Calculated properties

Compound  Symmetry  Case  Functional  Surface energy relative to the bulk and H2 molecules [J/m²]
hexagonal-diamond Ge  P63/mmc  (10-10) surface, 6.9 Å film, hydrogen-capped  PET-OMat-S+D3(BJ) (machine-learned potential)  0.386